Simulation summary

| Crystal | Case | Theory | Remark | Initial-state Ga 1s binding-energy shift (relative to its element's mean in the defect-free film) [eV] | Initial-state Ga 1s binding-energy shift (relative to the same atom without the defect) [eV] |
|---|---|---|---|---|---|
| amorphous In-Ga-Zn-O (In:Ga:Zn = 1:4:1) | Ga atom (bonded to 5 O; to 6 O without the defect; 2.25 Å from the defect) at an O vacancy (charge 0; the missing O was bonded to 3 Ga; nearest metals Ga at 1.5 Å, Ga at 1.7 Å, Ga at 2.3 Å, Ga at 3.1 Å and Zn at 3.1 Å) | DFT-r2SCAN | not checked against measurements; a learned potential made the glass; with the core hole its sign may differ | 0.49 | 0.46 |